Computed values

When the gas-phase reaction MoO2Br2 + Si(OOH)(OSiH3)3 → MoO(OOSi(OSiH3)3)(OH)Br2 (second reactant: a molecular model of a hydroperoxide; surface modeled: silica) is calculated with transition-state theory with Eckart tunneling on r²SCAN-D4//ωB97X-D3(BJ) (remark: not checked against measurements; another of the model's groups binds in the highest saddle, which may lie too low), the log10(k∞/cm³ molecule⁻¹ s⁻¹) at 100 °C is -22.4, the log10(k∞/cm³ molecule⁻¹ s⁻¹) at 200 °C is -21.4, the log10(k∞/cm³ molecule⁻¹ s⁻¹) at 300 °C is -20.7 and the log10(k∞/cm³ molecule⁻¹ s⁻¹) at 400 °C is -20.2.
When the gas-phase reaction HfCp2Cl2 + cyclo[NHSiH2NHSiH2] → Hf(NHSiH2NHSiH2(cyclo[CHCHCHCHCH]))CpCl2 (second reactant: a molecular model of a silazane ring of two Si; surface modeled: silicon nitride) is calculated with transition-state theory with Eckart tunneling on PW6B95-D3(BJ)//ωB97X-D3(BJ) (remark: not checked against measurements; a structure keeps a stray imaginary mode), the log10(k∞/cm³ molecule⁻¹ s⁻¹) at 100 °C is -30.0, the log10(k∞/cm³ molecule⁻¹ s⁻¹) at 200 °C is -27.0, the log10(k∞/cm³ molecule⁻¹ s⁻¹) at 300 °C is -25.1 and the log10(k∞/cm³ molecule⁻¹ s⁻¹) at 400 °C is -23.7.
We ran transition-state theory with Eckart tunneling on r²SCAN-D4//ωB97X-D3(BJ) on the gas-phase reaction Ru(C2H5)Cp(CO)2 + Si(OH)(NH2)3 → Ru(OSi(NH2)3)Cp(CO)2 + C2H6 (second reactant: a molecular model of a silanol on nitride; surface modeled: silicon nitride) (remark: not checked against measurements) and found that its log10(k∞/cm³ molecule⁻¹ s⁻¹) at 100 °C is -40.3, its log10(k∞/cm³ molecule⁻¹ s⁻¹) at 200 °C is -35.3, its log10(k∞/cm³ molecule⁻¹ s⁻¹) at 300 °C is -32.0 and its log10(k∞/cm³ molecule⁻¹ s⁻¹) at 400 °C is -29.6.
We ran transition-state theory with Eckart tunneling on r²SCAN-D4//ωB97X-D3(BJ) on CrO2Cl2 + AlH3 → CrH(O)2Cl + AlH2Cl (gas-phase ligand exchange) (remark: not checked against measurements; overstated, as the saddle lies below the reactants; the pair may be trapped as a complex) and found that its log10(k∞/cm³ molecule⁻¹ s⁻¹) at 100 °C is -10.4, its log10(k∞/cm³ molecule⁻¹ s⁻¹) at 200 °C is -10.9, its log10(k∞/cm³ molecule⁻¹ s⁻¹) at 300 °C is -11.2 and its log10(k∞/cm³ molecule⁻¹ s⁻¹) at 400 °C is -11.4.
We ran transition-state theory with Eckart tunneling on PBE0-D3(BJ)//ωB97X-D3(BJ) on the gas-phase reaction Hf(CH3)2Cp2 + Si(OH)(OSiH3)3 → Hf(OSi(OSiH3)3)(CH3)2Cp + CpH (second reactant: a molecular model of a lone silanol; surface modeled: silica) (remark: not checked against measurements; part of the path wasn't followed, so the barrier may be higher) and found that its log10(k∞/cm³ molecule⁻¹ s⁻¹) at 100 °C is -24.2, its log10(k∞/cm³ molecule⁻¹ s⁻¹) at 200 °C is -22.9, its log10(k∞/cm³ molecule⁻¹ s⁻¹) at 300 °C is -22.0 and its log10(k∞/cm³ molecule⁻¹ s⁻¹) at 400 °C is -21.3.
When the gas-phase abstraction SiF4 + CH3 → SiF3 + CH3F is calculated with transition-state theory with Eckart tunneling on r²SCAN-D4//ωB97X-D3(BJ), the log10(k∞/cm³ molecule⁻¹ s⁻¹) at 100 °C is -46.8, the log10(k∞/cm³ molecule⁻¹ s⁻¹) at 200 °C is -39.5, the log10(k∞/cm³ molecule⁻¹ s⁻¹) at 300 °C is -34.6 and the log10(k∞/cm³ molecule⁻¹ s⁻¹) at 400 °C is -31.2.
When the gas-phase ligand exchange Cu(iPr-amd) + BH3 → CuH + BH2N(C(CH3)(NCH(CH3)2))(CH(CH3)2) (iPr-amd: N,N'-diisopropylacetamidinate) is calculated with transition-state theory with Eckart tunneling on ωB97M-V//ωB97X-D3(BJ) (remark: not checked against measurements; in ωB97M-V at 300 °C it's limited by collisions, so only an upper bound; overstated, as the saddle lies below the reactants; the pair may be trapped as a complex), the log10(k∞/cm³ molecule⁻¹ s⁻¹) at 100 °C is -9.2, the log10(k∞/cm³ molecule⁻¹ s⁻¹) at 200 °C is -9.2, the log10(k∞/cm³ molecule⁻¹ s⁻¹) at 300 °C is -9.1 and the log10(k∞/cm³ molecule⁻¹ s⁻¹) at 400 °C is -9.1.
We ran transition-state theory with Eckart tunneling on r²SCAN-D4//ωB97X-D3(BJ) on the gas-phase reaction MoCl5 + cyclo[OSiH2OSiH2OSiH2] → Mo(OSiH2OSiH2OSiH2Cl)Cl4 (second reactant: a molecular model of a siloxane ring of three Si; surface modeled: silica) (remark: not checked against measurements) and found that its log10(k∞/cm³ molecule⁻¹ s⁻¹) at 100 °C is -23.5, its log10(k∞/cm³ molecule⁻¹ s⁻¹) at 200 °C is -21.8, its log10(k∞/cm³ molecule⁻¹ s⁻¹) at 300 °C is -20.7 and its log10(k∞/cm³ molecule⁻¹ s⁻¹) at 400 °C is -19.8.
We ran transition-state theory with Eckart tunneling on PW6B95-D3(BJ)//ωB97X-D3(BJ) on the gas-phase reaction Hf(CH3O)3Cp + Si(NH2)4 → Hf(CH3O)3(NH2) + Si(NH2)3(cyclo[CHCHCHCHCH]) (second reactant: a molecular model of an amino group; surface modeled: silicon nitride) (remark: not checked against measurements; another of the model's groups binds in the highest saddle, which may lie too low) and found that its log10(k∞/cm³ molecule⁻¹ s⁻¹) at 100 °C is -29.7, its log10(k∞/cm³ molecule⁻¹ s⁻¹) at 200 °C is -27.0, its log10(k∞/cm³ molecule⁻¹ s⁻¹) at 300 °C is -25.2 and its log10(k∞/cm³ molecule⁻¹ s⁻¹) at 400 °C is -23.9.
We ran transition-state theory with Eckart tunneling on ωB97M-V//ωB97X-D3(BJ) on the addition reaction MoO2I2 + N2H4 → MoO(NH2NH)(OH)I2 in the gas phase (remark: not checked against measurements; may be far slower at low pressure) and found that its log10(k∞/cm³ molecule⁻¹ s⁻¹) at 100 °C is -22.8, its log10(k∞/cm³ molecule⁻¹ s⁻¹) at 200 °C is -21.3, its log10(k∞/cm³ molecule⁻¹ s⁻¹) at 300 °C is -20.3 and its log10(k∞/cm³ molecule⁻¹ s⁻¹) at 400 °C is -19.5.
When the gas-phase ligand exchange MoO2Cl2 + Al(N(CH3)2)3 → MoO2(N(CH3)2)Cl + Al(N(CH3)2)2Cl is calculated with transition-state theory with Eckart tunneling on ωB97M-V//ωB97X-D3(BJ) (remark: not checked against measurements; overstated, as the saddle lies below the reactants; the pair may be trapped as a complex), the log10(k∞/cm³ molecule⁻¹ s⁻¹) at 100 °C is -9.7, the log10(k∞/cm³ molecule⁻¹ s⁻¹) at 200 °C is -10.6, the log10(k∞/cm³ molecule⁻¹ s⁻¹) at 300 °C is -11.6 and the log10(k∞/cm³ molecule⁻¹ s⁻¹) at 400 °C is -12.3.
When the gas-phase reaction RuO4 + HOSiH2OSiH2OH → RuO3(OSiH2OSiH2OH)(OH) (second reactant: a molecular model of a pair of neighbouring silanols; surface modeled: silica) is calculated with transition-state theory with Eckart tunneling on PBE0-D3(BJ)//ωB97X-D3(BJ) (remark: not checked against measurements; a proton relay through the neighboring OH wasn't searched, and can be far lower), the log10(k∞/cm³ molecule⁻¹ s⁻¹) at 100 °C is -30.1, the log10(k∞/cm³ molecule⁻¹ s⁻¹) at 200 °C is -27.0, the log10(k∞/cm³ molecule⁻¹ s⁻¹) at 300 °C is -25.0 and the log10(k∞/cm³ molecule⁻¹ s⁻¹) at 400 °C is -23.5.
When the gas-phase oxidative addition RhCp(CO) + CH3CH2I → Rh(C2H5)CpI(CO) is calculated with transition-state theory with Eckart tunneling on PBE0-D3(BJ)//ωB97X-D3(BJ) (remark: the same calculation in ωB97M-V missed its lab check on rates; overstated, as the saddle lies below the reactants; may be far slower at low pressure; backside and radical paths weren't searched), the log10(k∞/cm³ molecule⁻¹ s⁻¹) at 100 °C is -11.5, the log10(k∞/cm³ molecule⁻¹ s⁻¹) at 200 °C is -12.4, the log10(k∞/cm³ molecule⁻¹ s⁻¹) at 300 °C is -12.9 and the log10(k∞/cm³ molecule⁻¹ s⁻¹) at 400 °C is -13.2.
When the Co(tmeda)Cl2 + Si2H6 → CoH(tmeda)Cl + SiH3SiH2Cl ligand-transfer reaction in the gas phase (tmeda: tetramethylethylenediamine) is calculated with transition-state theory with Eckart tunneling on PBE0-D3(BJ)//ωB97X-D3(BJ) (remark: not checked against measurements), the log10(k∞/cm³ molecule⁻¹ s⁻¹) at 100 °C is -27.9, the log10(k∞/cm³ molecule⁻¹ s⁻¹) at 200 °C is -25.2, the log10(k∞/cm³ molecule⁻¹ s⁻¹) at 300 °C is -23.4 and the log10(k∞/cm³ molecule⁻¹ s⁻¹) at 400 °C is -22.2.
We ran transition-state theory with Eckart tunneling on CCSD(T)//ωB97X-D3(BJ) on the silylation channel of the gas-phase AlCl3 + SiH4 reaction leading to Al(SiH3)Cl2 + HCl (remark: not checked against measurements) and found that its log10(k∞/cm³ molecule⁻¹ s⁻¹) at 100 °C is -36.2, its log10(k∞/cm³ molecule⁻¹ s⁻¹) at 200 °C is -31.1, its log10(k∞/cm³ molecule⁻¹ s⁻¹) at 300 °C is -27.8 and its log10(k∞/cm³ molecule⁻¹ s⁻¹) at 400 °C is -25.4.
When the gas-phase reaction HfCpCl3 + cyclo[CH2SiH2CH2SiH2] → Hf(CH2SiH2CH2SiH2Cl)CpCl2 (second reactant: a molecular model of a carbosilane ring of two Si; surface modeled: a low-k organosilicate) is calculated with transition-state theory with Eckart tunneling on PBE0-D3(BJ)//ωB97X-D3(BJ) (remark: not checked against measurements; another of the model's groups binds in the highest saddle, which may lie too low), the log10(k∞/cm³ molecule⁻¹ s⁻¹) at 100 °C is -32.8, the log10(k∞/cm³ molecule⁻¹ s⁻¹) at 200 °C is -29.3, the log10(k∞/cm³ molecule⁻¹ s⁻¹) at 300 °C is -27.0 and the log10(k∞/cm³ molecule⁻¹ s⁻¹) at 400 °C is -25.4.
We ran transition-state theory with Eckart tunneling on PW6B95-D3(BJ)//ωB97X-D3(BJ) on the gas-phase protolysis Pt(MeCp)(CH3)3 + HN(CH3)2 → Pt(N(CH3)2)(MeCp)(CH3)2 + CH4 (remark: the same calculation in ωB97M-V missed its lab check on rates) and found that its log10(k∞/cm³ molecule⁻¹ s⁻¹) at 100 °C is -41.2, its log10(k∞/cm³ molecule⁻¹ s⁻¹) at 200 °C is -35.9, its log10(k∞/cm³ molecule⁻¹ s⁻¹) at 300 °C is -32.3 and its log10(k∞/cm³ molecule⁻¹ s⁻¹) at 400 °C is -29.7.
We ran transition-state theory with Eckart tunneling on PW6B95-D3(BJ)//ωB97X-D3(BJ) (ωB97X-V for some structures) on the gas-phase ligand exchange RuOF4 + Al(CH3)3 → RuO(CH3)F3 + Al(CH3)2F (remark: not checked against measurements; overstated, as the saddle lies below the reactants) and found that its log10(k∞/cm³ molecule⁻¹ s⁻¹) at 100 °C is -10.3, its log10(k∞/cm³ molecule⁻¹ s⁻¹) at 200 °C is -11.1, its log10(k∞/cm³ molecule⁻¹ s⁻¹) at 300 °C is -11.7 and its log10(k∞/cm³ molecule⁻¹ s⁻¹) at 400 °C is -12.0.
We ran transition-state theory with Eckart tunneling on CCSD(T)//ωB97X-D3(BJ) on the silylation channel of the gas-phase NbF5 + SiH4 reaction leading to Nb(SiH3)F4 + HF (remark: not checked against measurements; its basis overbinds saddles with such heavy atoms, so the barrier is probably too low) and found that its log10(k∞/cm³ molecule⁻¹ s⁻¹) at 100 °C is -37.8, its log10(k∞/cm³ molecule⁻¹ s⁻¹) at 200 °C is -32.5, its log10(k∞/cm³ molecule⁻¹ s⁻¹) at 300 °C is -29.0 and its log10(k∞/cm³ molecule⁻¹ s⁻¹) at 400 °C is -26.5.
When the gas-phase reaction HfI4 + Si(NH2)3 → HfI3 + SiI(NH2)3 (second reactant: a molecular model of a K centre, which is a threefold Si with an unpaired electron; surface modeled: silicon nitride) is calculated with transition-state theory with Eckart tunneling on PW6B95-D3(BJ)//ωB97X-D3(BJ) (remark: not checked against measurements; in ωB97M-V at 300 °C it's limited by collisions, so only an upper bound; the pair has a much lower bound form, so the molecule may stay on the site instead; another of the model's groups binds in the highest saddle, which may lie too low; overstated, as the saddle lies below the reactants; the pair may be trapped as a complex; strong spin-orbit coupling is left out), the log10(k∞/cm³ molecule⁻¹ s⁻¹) at 100 °C is -11.0, the log10(k∞/cm³ molecule⁻¹ s⁻¹) at 200 °C is -10.5, the log10(k∞/cm³ molecule⁻¹ s⁻¹) at 300 °C is -10.2 and the log10(k∞/cm³ molecule⁻¹ s⁻¹) at 400 °C is -10.0.
When the gas-phase reaction WF6 + SiCl(OSiH3)3 → WClF5 + SiF(OSiH3)3 (second reactant: a molecular model of a chloride; surface modeled: silica) is calculated with transition-state theory with Eckart tunneling on PBE0-D3(BJ)//ωB97X-D3(BJ) (remark: not checked against measurements), the log10(k∞/cm³ molecule⁻¹ s⁻¹) at 100 °C is -34.3, the log10(k∞/cm³ molecule⁻¹ s⁻¹) at 200 °C is -30.6, the log10(k∞/cm³ molecule⁻¹ s⁻¹) at 300 °C is -28.1 and the log10(k∞/cm³ molecule⁻¹ s⁻¹) at 400 °C is -26.3.
We ran transition-state theory with Eckart tunneling on PBE0-D3(BJ)//ωB97X-D3(BJ) on the gas-phase reaction HfCp2Cl2 + B(OH)(OSiH3)2 → Hf(OB(OSiH3)2)Cp2Cl + HCl (second reactant: a molecular model of boron's hydroxyl; surface modeled: silica) (remark: not checked against measurements) and found that its log10(k∞/cm³ molecule⁻¹ s⁻¹) at 100 °C is -20.2, its log10(k∞/cm³ molecule⁻¹ s⁻¹) at 200 °C is -19.5, its log10(k∞/cm³ molecule⁻¹ s⁻¹) at 300 °C is -19.1 and its log10(k∞/cm³ molecule⁻¹ s⁻¹) at 400 °C is -18.7.
When the vapor-phase conversion of IrCl(CO)3 into Ir(SiH3)2Cl(CO)3 via Si2H6 oxidative addition is calculated with transition-state theory with Eckart tunneling on ωB97M-V//ωB97X-D3(BJ) (remark: this method missed its lab check on rates; may be far slower at low pressure), the log10(k∞/cm³ molecule⁻¹ s⁻¹) at 100 °C is -21.0, the log10(k∞/cm³ molecule⁻¹ s⁻¹) at 200 °C is -19.7, the log10(k∞/cm³ molecule⁻¹ s⁻¹) at 300 °C is -18.8 and the log10(k∞/cm³ molecule⁻¹ s⁻¹) at 400 °C is -18.1.
When the gas-phase reaction Ru(C2H5)Cp(CO)2 + B(OH)(OSiH3)2 → Ru(OB(OSiH3)2)Cp(CO)2 + C2H6 (second reactant: a molecular model of boron's hydroxyl; surface modeled: silica) is calculated with transition-state theory with Eckart tunneling on r²SCAN-D4//ωB97X-D3(BJ) (remark: not checked against measurements), the log10(k∞/cm³ molecule⁻¹ s⁻¹) at 100 °C is -36.6, the log10(k∞/cm³ molecule⁻¹ s⁻¹) at 200 °C is -32.3, the log10(k∞/cm³ molecule⁻¹ s⁻¹) at 300 °C is -29.4 and the log10(k∞/cm³ molecule⁻¹ s⁻¹) at 400 °C is -27.4.
When the gas-phase oxygen atom transfer reaction CuCl + N2O → CuOCl + N2 is calculated with transition-state theory with Eckart tunneling on ωB97M-V//ωB97X-D3(BJ) (remark: this method missed its lab check on rates; spin-contaminated; needs a change of spin, so may be far slower), the base-10 logarithm of the bimolecular rate constant in cm³ molecule⁻¹ s⁻¹ for the singlet path at 100 °C in the high-pressure limit is -25.4, the base-10 logarithm of the bimolecular rate constant in cm³ molecule⁻¹ s⁻¹ for the singlet path at 200 °C in the high-pressure limit is -22.6, the base-10 logarithm of the bimolecular rate constant in cm³ molecule⁻¹ s⁻¹ for the singlet path at 300 °C in the high-pressure limit is -20.7 and the base-10 logarithm of the bimolecular rate constant in cm³ molecule⁻¹ s⁻¹ for the singlet path at 400 °C in the high-pressure limit is -19.3.
We ran transition-state theory with Eckart tunneling on PW6B95-D3(BJ)//ωB97X-D3(BJ) on the gas-phase formation of SiCl3OOH and H2 from SiHCl3 and H2O2 by protonolysis (remark: the same calculation in ωB97M-V missed its lab check on rates) and found that its log10(k∞/cm³ molecule⁻¹ s⁻¹) at 100 °C is -32.9, its log10(k∞/cm³ molecule⁻¹ s⁻¹) at 200 °C is -29.1, its log10(k∞/cm³ molecule⁻¹ s⁻¹) at 300 °C is -26.5 and its log10(k∞/cm³ molecule⁻¹ s⁻¹) at 400 °C is -24.6.
We ran transition-state theory with Eckart tunneling on PW6B95-D3(BJ)//ωB97X-D3(BJ) on the gas-phase reaction Hf(MeCp)2(CH3)2 + B(OH)(OSiH3)2 → Hf(OB(OSiH3)2)(MeCp)(CH3)2 + MeCpH (second reactant: a molecular model of boron's hydroxyl; surface modeled: silica; MeCpH: 1-methylcyclopentadiene) (remark: not checked against measurements; part of the path wasn't followed, so the barrier may be higher) and found that its log10(k∞/cm³ molecule⁻¹ s⁻¹) at 100 °C is -27.9, its log10(k∞/cm³ molecule⁻¹ s⁻¹) at 200 °C is -25.5, its log10(k∞/cm³ molecule⁻¹ s⁻¹) at 300 °C is -23.9 and its log10(k∞/cm³ molecule⁻¹ s⁻¹) at 400 °C is -22.8.
We ran transition-state theory with Eckart tunneling on r²SCAN-D4//ωB97X-D3(BJ) on the abstraction reaction MoO2I2 + SiCl3 → MoO2I + SiCl3I in the gas phase (remark: not checked against measurements; part of the path wasn't followed, so the barrier may be higher; overstated, as the saddle lies below the reactants) and found that its log10(k∞/cm³ molecule⁻¹ s⁻¹) at 100 °C is -13.7, its log10(k∞/cm³ molecule⁻¹ s⁻¹) at 200 °C is -14.0, its log10(k∞/cm³ molecule⁻¹ s⁻¹) at 300 °C is -14.2 and its log10(k∞/cm³ molecule⁻¹ s⁻¹) at 400 °C is -14.4.
When the gas-phase formation of Ga(C2H5)2I and C2H6 from Ga(C2H5)3 and HI by protonolysis is calculated with transition-state theory with Eckart tunneling on ωB97M-V//ωB97X-D3(BJ) (remark: this method missed its lab check on rates), the log10(k∞/cm³ molecule⁻¹ s⁻¹) at 100 °C is -15.5, the log10(k∞/cm³ molecule⁻¹ s⁻¹) at 200 °C is -15.1, the log10(k∞/cm³ molecule⁻¹ s⁻¹) at 300 °C is -14.8 and the log10(k∞/cm³ molecule⁻¹ s⁻¹) at 400 °C is -14.6.
We ran transition-state theory with Eckart tunneling on PBE0-D3(BJ)//ωB97X-D3(BJ) on the gas-phase protolysis CoCp2 + HCOOH → Co(HCOO)Cp + CpH (remark: the same calculation in ωB97M-V missed its lab check on rates; part of the path wasn't followed, so the barrier may be higher; needs a change of spin, so may be far slower) and found that its quartet-channel log₁₀[k_HPL/(cm³ molecule⁻¹ s⁻¹)] at 100 °C is -18.0, its quartet-channel log₁₀[k_HPL/(cm³ molecule⁻¹ s⁻¹)] at 200 °C is -17.0, its quartet-channel log₁₀[k_HPL/(cm³ molecule⁻¹ s⁻¹)] at 300 °C is -16.3 and its quartet-channel log₁₀[k_HPL/(cm³ molecule⁻¹ s⁻¹)] at 400 °C is -15.7.
When the gas-phase addition OsO4 + H2 → OsH(O)3(OH) is calculated with transition-state theory with Eckart tunneling on CCSD(T)//ωB97X-D3(BJ) (remark: not checked against measurements; may be far slower at low pressure; its basis overbinds saddles with such heavy atoms, so the barrier is probably too low), the log10(k∞/cm³ molecule⁻¹ s⁻¹) at 100 °C is -40.3, the log10(k∞/cm³ molecule⁻¹ s⁻¹) at 200 °C is -35.0, the log10(k∞/cm³ molecule⁻¹ s⁻¹) at 300 °C is -31.1 and the log10(k∞/cm³ molecule⁻¹ s⁻¹) at 400 °C is -28.2.
When the protolytic ligand substitution of TaF5(g) with HN(CH3)2(g) that produces Ta(N(CH3)2)F4(g) and releases HF(g) is calculated with transition-state theory with Eckart tunneling on r²SCAN-D4//ωB97X-D3(BJ) (remark: the same calculation in ωB97M-V missed its lab check on rates; the pair may be trapped as a complex), the log10(k∞/cm³ molecule⁻¹ s⁻¹) at 100 °C is -19.9, the log10(k∞/cm³ molecule⁻¹ s⁻¹) at 200 °C is -18.5, the log10(k∞/cm³ molecule⁻¹ s⁻¹) at 300 °C is -17.6 and the log10(k∞/cm³ molecule⁻¹ s⁻¹) at 400 °C is -16.9.